First-principles data

monoclinic Ga2Si2O7 (#14); an optimally tuned hybrid (PBE-based, with a spin-orbit correction); min. direct gap minus E_g (optimally tuned hybrid DFT) 0.03 eV
GeSiS4 (I-4); an optimally tuned hybrid (PBE-based, with a spin-orbit correction); min. direct gap minus E_g (optimally tuned hybrid DFT) 0.33 eV
hexagonal BaGeSi3O9 (#188); an optimally tuned hybrid (PBE-based, with a spin-orbit correction); min. direct gap minus E_g (optimally tuned hybrid DFT) 0.23 eV
ZnBeGe2N4 (I-4); an optimally tuned hybrid (PBE-based, with a spin-orbit correction); min. direct gap minus E_g (optimally tuned hybrid DFT) 0.00 eV
CuCdVO4 (Cmcm); an optimally tuned hybrid (PBE-based, with a spin-orbit correction); min. direct gap minus E_g (optimally tuned hybrid DFT) 0.10 eV
monoclinic YSb3S6 (#11); an optimally tuned hybrid (PBE-based, with a spin-orbit correction); min. direct gap minus E_g (optimally tuned hybrid DFT) 0.00 eV
trigonal ZrSn2O6 (#162); an optimally tuned hybrid (PBE-based, with a spin-orbit correction); min. direct gap minus E_g (optimally tuned hybrid DFT) 0.00 eV
rhombohedral RbYO2 (#166); an optimally tuned hybrid (PBE-based, with a spin-orbit correction); min. direct gap minus E_g (optimally tuned hybrid DFT) 0.19 eV
rhombohedral Cd2Al2O5 (#160); an optimally tuned hybrid (PBE-based, with a spin-orbit correction); min. direct gap minus E_g (optimally tuned hybrid DFT) 0.20 eV
tetragonal Ta9VO25 (#82); an optimally tuned hybrid (PBE-based, with a spin-orbit correction); min. direct gap minus E_g (optimally tuned hybrid DFT) 0.10 eV
monoclinic ordered GeSe0.5S0.5 (#11); an optimally tuned hybrid (PBE-based, with a spin-orbit correction); min. direct gap minus E_g (optimally tuned hybrid DFT) 0.03 eV
Dy2O3 (Ia-3); an optimally tuned hybrid (PBE-based) (remark: 4f levels left out); min. direct gap minus E_g (optimally tuned hybrid DFT) 0.02 eV; tuned short-range Fock exchange fraction α 27.0 %; quadratic spread of the Wannier function used to tune the functional 1.24 Å²
monoclinic KBiO2 (#15); an optimally tuned hybrid (PBE-based, with a spin-orbit correction); min. direct gap minus E_g (optimally tuned hybrid DFT) 0.00 eV
orthorhombic Zn2PN3 (#36); an optimally tuned hybrid (PBE-based, with a spin-orbit correction); min. direct gap minus E_g (optimally tuned hybrid DFT) 0.81 eV
kyawthuite (BiSbO4) (C2/c); an optimally tuned hybrid (PBE-based, with a spin-orbit correction); min. direct gap minus E_g (optimally tuned hybrid DFT) 0.09 eV
orthorhombic CsLaCdTe3 (#63); an optimally tuned hybrid (PBE-based, with a spin-orbit correction); min. direct gap minus E_g (optimally tuned hybrid DFT) 0.07 eV
kesterite-type copper magnesium tin selenide; an optimally tuned hybrid (PBE-based, with a spin-orbit correction); min. direct gap minus E_g (optimally tuned hybrid DFT) 0.00 eV
monoclinic magnesium dimolybdate (#14); an optimally tuned hybrid (PBE-based, with a spin-orbit correction); min. direct gap minus E_g (optimally tuned hybrid DFT) 0.00 eV
CsNa2AuS2 (Pnnm); an optimally tuned hybrid (PBE-based, with a spin-orbit correction); min. direct gap minus E_g (optimally tuned hybrid DFT) 0.04 eV
monoclinic CsBiO2 (#15); an optimally tuned hybrid (PBE-based, with a spin-orbit correction); min. direct gap minus E_g (optimally tuned hybrid DFT) 0.01 eV
orthorhombic BiAuO3 (#62); an optimally tuned hybrid (PBE-based, with a spin-orbit correction); min. direct gap minus E_g (optimally tuned hybrid DFT) 0.02 eV
rhombohedral Ba2NCl (#166); an optimally tuned hybrid (PBE-based, with a spin-orbit correction); min. direct gap minus E_g (optimally tuned hybrid DFT) 0.00 eV
β-thallium(I) tellurite; an optimally tuned hybrid (PBE-based, with a spin-orbit correction); min. direct gap minus E_g (optimally tuned hybrid DFT) 0.02 eV
NaSbSe2 (R-3m); an optimally tuned hybrid (PBE-based, with a spin-orbit correction); min. direct gap minus E_g (optimally tuned hybrid DFT) 0.20 eV
monoclinic ordered ZnSnAs1.5P0.5 (#5); an optimally tuned hybrid (PBE-based, with a spin-orbit correction); min. direct gap minus E_g (optimally tuned hybrid DFT) 0.00 eV
tetragonal silver orthosilicate (#86); an optimally tuned hybrid (PBE-based, with a spin-orbit correction); min. direct gap minus E_g (optimally tuned hybrid DFT) 0.57 eV
monoclinic ThTa2O7 (#12); an optimally tuned hybrid (PBE-based, with a spin-orbit correction); min. direct gap minus E_g (optimally tuned hybrid DFT) 0.00 eV
Ag2In2TeS3 (C2); an optimally tuned hybrid (PBE-based, with a spin-orbit correction); min. direct gap minus E_g (optimally tuned hybrid DFT) 0.00 eV
hexagonal SrLa4Si3O13 (#173); an optimally tuned hybrid (PBE-based, with a spin-orbit correction); min. direct gap minus E_g (optimally tuned hybrid DFT) 0.00 eV
tetragonal Cu2AlBSe4 (#82); an optimally tuned hybrid (PBE-based, with a spin-orbit correction); min. direct gap minus E_g (optimally tuned hybrid DFT) 0.00 eV
orthorhombic Sr2GeSe4 (#40); an optimally tuned hybrid (PBE-based, with a spin-orbit correction); min. direct gap minus E_g (optimally tuned hybrid DFT) 0.08 eV
sillenite Bi12GeO20; an optimally tuned hybrid (PBE-based, with a spin-orbit correction); min. direct gap minus E_g (optimally tuned hybrid DFT) 0.26 eV